Computed values

RPBE on rescaled rev-vdW-DF2 geometries gives Cu(100) with one top-layer Cu atom replaced by Mg (remark: the same calculation in rev-vdW-DF2 missed its lab check on pure metals) a substitution energy of Mg for Cu relative to bulk Mg and bulk Cu of -0.56 eV and a segregation energy relative to the equivalent site 5.4 Å below the surface (negative if this site is favored) of -0.43 eV.
HSE06 on r²SCAN geometries predicts that an O atom (bonded to 3 In at 2.13 to 2.16 Å) in amorphous InGaZnO4 of low density (5.24 g/cm³) (defect-free, quenched sample 2) (remark: such values missed their lab check; a learned potential made the glass) has a ¹⁷O C_Q of 2.06 MHz.
DD-r²SCAN predicts that Br on O's site in α-Al2O3 (space group R-3c) (net spin 2 μB at charge +3 and 1 μB at charge +2) (remark: one charge is never the lowest (negative U); the spin is unsure) has a configuration-coordinate difference ΔQ between the q = +3 and q = +2 equilibrium geometries of 2.20 amu^½ Å and a max. atomic displacement, +3/+2 of 0.21 Å.
r²SCAN+rVV10//rev-vdW-DF2 gives Cl transfer from TiCpCl3* to AlH(CH3)2* to form TiCpCl2* and AlH(CH3)2Cl* on Al-terminated Al3Ti(110) (remark: the same calculation in rev-vdW-DF2 missed its lab check; may include the slab's own magnetism) an activation energy relative to the separately adsorbed reactants of 0.13 eV.
r²SCAN+rVV10 gives the band of the scissor of CH2 bonded to C and N (mixed with the antisymmetric deformation of CH3 bonded to C; the higher in wavenumber of 2 such; one mode per cell) at the reacting site after the step Hf(NEtMe)4 → Hf(NEtMe)3* + NEtMe* on bare α-quartz SiO2(0001), closed by siloxane bridges (A_cell = 1.4 nm²) (remark: not checked against measurements; the product may have lower forms) an out-of-plane IR intensity per cell of 0.6 km/mol.
scalar-relativistic r²SCAN gives a pair of neutral Ti and In atoms in vacuum (lowest-energy spin-unrestricted solution found) a spin-squared expectation value ⟨S²⟩ at 0.6 Å of 3.77, a spin-squared expectation value ⟨S²⟩ at 0.7 Å of 3.77, a spin-squared expectation value ⟨S²⟩ at 0.8 Å of 3.77, a spin-squared expectation value ⟨S²⟩ at 0.9 Å of 3.77, a spin-squared expectation value ⟨S²⟩ at 1 Å of 3.77 and a spin-squared expectation value ⟨S²⟩ at 1.1 Å of 8.76.
PBEsol at r²SCAN's lattice predicts that the O_{i}–Al_{Si} pair in diamond cubic elemental silicon (charge +1, C2v symmetry, local vibrational mode: the 2nd highest of 3, an asymmetric Si-Al-Si stretch) has a vibrational wavenumber in the harmonic approximation using a cell with 64 sites and a single k point of 528 cm⁻¹.
r²SCAN on r²SCAN+rVV10 geometries gives an O atom (bonded to C, and to Mo of the surface) of intact adsorbed CO2 on Mo(110) with one threefold-site O atom per two top-layer Mo atoms (2×1 periodicity) (0.89 nm⁻² coverage) a Bader charge on O in the ground state of -1.12 e, a net Bader charge of the core-ionized oxygen atom, core-hole charge included of -0.73 e and an adsorbate's uptake of Bader electrons in response to core ionisation (overstates the charge transfer) of 0.76.
transition-state theory on rev-vdW-DF2//r²SCAN+rVV10 predicts that tetrakis(dimethylamido)hafnium adsorbed on a full inhibitor layer of (dimethylamino)trimethylsilane (bound by SiMe3(NMe2) + H* → SiC3H9* + C2H7N; 2.5 per nm²), less one molecule per cell, on disordered RuO2 on Ru(0001) with an OH density of 3.8 nm⁻² (ruthenium native-oxide model) (10 Pa gas pressure, 1.57 nm² cell) (remark: not checked against measurements; its electronic state is in doubt; one patch of a glass that a learned potential made; with estimated vibrations) has a log10(equilibrium coverage) of the molecularly adsorbed species at 250 °C, as a fraction of sites and with reactions neglected of -8.0.
LAK gives a metal–insulator–metal stack of a-SiO2 between TiN(001) electrodes, with 1.7 more O atoms per nm² (at interface 2) (remark: one small model of the interface; the same calculation in HSE06 failed its lab check) an electron barrier height Φ_B,n at the electrode/oxide interface of 2.30 eV.
rev-vdW-DF2 gives the reaction Rh(CH3CH(CH2)CH3)(PF3)2* → Rh(CH3C(CH2)CH3)(PF3)2* + H* on Al/Rh-terminated RhAl(110) (remark: further bonds break past the saddle) a d_TS(C-H), breaking bond of 1.60 Å, a magnitude of the imaginary frequency at the transition state in the rigid-slab approximation of 620 cm⁻¹, a net Bader charge of the adsorbate at the transition state of -0.97 e and a zero-point vibrational energy correction to the forward reaction barrier of -0.17 eV.
r²SCAN+rVV10 predicts that an isolated slab with 8 metal-atom layers built from bulk P21/c ZrO2 in the (010) orientation (pristine surface) (remark: not checked against measurements) has a surface stress component parallel to the 5.13 Å lattice vector (positive = tensile) of 0.95 N/m, a surface stress σ_s perpendicular to the 5.13 Å cell vector (negative if compressive) of 4.47 N/m and an absolute value of the shear surface stress τ_xy with x parallel to the 5.13 Å lattice vector of 0.48 N/m.
HSE06 hybrid DFT gives Ag on Hf's site in monoclinic HfO2 (space group P21/c) (in its lowest form at each charge) (remark: not checked against measurements) a ΔE^f (q = -3, E_F = E_v, hydrostatic, ΔV/V_0 = -1.5%) of 257 meV, a ΔE^f (q = -3, E_F = E_v, hydrostatic, ΔV/V_0 = +1.5%) of -239 meV, a strain-induced shift in formation energy under -2% in-plane biaxial strain on (001), q = -3, E_F = E_VBM of 684 meV, a strain-induced shift in formation energy under +2% in-plane biaxial strain on (001), q = -3, E_F = E_VBM of -632 meV, a ΔE_f (q = -3, E_F = E_VBM) at -1% strain under uniaxial stress along [100] of 174 meV and a ΔE_f (q = -3, E_F = E_VBM) at +1% strain under uniaxial stress along [100] of -184 meV.
harmonic transition-state theory on optB88-vdW//rev-vdW-DF2 predicts that AlH2(CH2CHCH2)* dissociation into AlH2* and CH2CHCH2* on the Al/Ir-terminated IrAl(110) surface (remark: the same calculation in rev-vdW-DF2 missed its lab check on barriers; a bond is so stretched that an adsorbate may be little more than its pieces; the barrier may be far too high, as the path may not begin at the reactant's lowest pose; an earlier saddle may be higher) has a log₁₀ of the forward rate constant k_f (s⁻¹) at 200 °C of -2.5, a log₁₀ of the forward rate constant k_f (s⁻¹) at 300 °C of -0.1, a log₁₀ of the forward rate constant k_f (s⁻¹) at 400 °C of 1.5 and a log10 k_b (s⁻¹ per site, unit coverages) at 300 °C of -1.6.
r2SCAN meta-GGA predicts that a freestanding 0.78-nm-diameter nanowire oriented along the [110] direction of niobium monophosphide (space group I41md, No. 109) (wire stoichiometry Nb7P7, 14 atoms in the 1D unit cell) (remark: magnetic here, unlike the bulk, perhaps spuriously) has an electronic density of states at the Fermi energy, N(E_F) of 0.402 states/(eV atom).
r²SCAN molecular dynamics predicts that a recoiling N atom in Si3N4 (β-Si3N4 structure, off the threefold axes, bonded to 3 Si, 182-atom cell at 0 K, kicked along [-0.5 1 -0.5 -0.02], 62° from pointing at a bonded neighbour, on a line that passes 0.0 Å from the N atom 4.8 Å ahead, one trajectory after a recoil of 29.7 eV) has a potential energy relative to the perfect crystal at 293.65 fs of 15.81 eV.